First-principles data

Compound	System	Method	Length of the breaking Ru–F bond [Å]	Ru-F Mayer bond order (breaking bond)	Length of the breaking B–H bond [Å]	B-H Mayer bond order (breaking bond)	Length of the forming Ru–H bond [Å]	Mayer bond order of the developing ruthenium–hydrogen bond
the transition state of the gas-phase ligand exchange RuH(O)F3 + BH3 → RuH2(O)F2 + BH2F	singlet path	ωB97X-D3(BJ)	1.86	0.67	1.20	0.97	3.68	0.00